YPdGa intermetallic (Pnma, #62), (0 0 1) slab, 15.0 Å thin film / PET-MAD-S 1.6 (machine-learned potential) / surface energy: 1.63 J/m2
SrCu4Sn2 intermetallic (I4/mcm, #140), (1 0 1) slab, 11.2 Å thin film / PET-OMAD-S (machine-learned potential) / surface energy: 0.96 J/m2
Pt2Au intermetallic (I4/mmm, #139), (1 1 0) slab, 4.0 Å thin film / DFT-PBEsol / surface energy: 1.95 J/m2
Mo3GeSi5(0 1 0) surface (Imm2, #44), 9.6 Å thin film / WC (remark: doubtful: it includes the strain energy of another functional's geometry) / surface energy: 2.99 J/m2